DFT results

The reaction HfCp(NMe2)3 → C11H22HfN3* + H* (by C-H scission; HfCp(NMe2)3 = (cyclopentadienyl)tris(dimethylamido)hafnium) at a full inhibitor layer of benzenethiol (bound by PhSH → C6H5S* + ½ H2; 1.9 per nm²), less one molecule per cell, on pristine Ru(0001) (1.57 nm² cell, gas at 10 Pa) was studied in transition-state theory on r2SCAN+rVV10 (remark: not checked against measurements; an unconfirmed saddle; assumes that the H is carried off; the inhibitors move aside, over an unknown barrier; with estimated vibrations), where its log10 of the net rate per site in s⁻¹ at 150 °C, ignoring competing reactions equals 4.1, its log10 of the net rate per site in s⁻¹ at 250 °C, ignoring competing reactions equals 4.1 and its log10 of the net rate per site in s⁻¹ at 350 °C, ignoring competing reactions equals 4.0.